Computed values

| formula | theory | r(Zr···C) of the scissile bond in the transition structure [Å] | transition-state imaginary-mode wavenumber with immobile slab atoms, sign dropped [cm^-1] | Bader charge on the adsorbate in the transition state (net) [e] | zero-point vibrational energy correction to the forward reaction barrier [eV] |
|---|---|---|---|---|---|
| the reaction Zr(C2H4)Cl3* → ZrCl3* + C2H4* on Al-terminated D023-ZrAl3(110) | rev-vdW-DF2 | 3.80 | 66 | -2.16 | -0.03 |